Ti2V5Al (P4/mmm), element: Al, hole: whole
functional: r²SCAN, with a whole hole
remark: may be 1 to 2 eV off in a magnet with no gap
first inflection point of the Al K-edge with a full core hole: 1558.7 eV
Al K-edge first-peak energy with a full core hole: 1566.2 eV
position of the most intense feature in the aluminum K-edge spectrum calculated with a full 1s hole: 1566.2 eV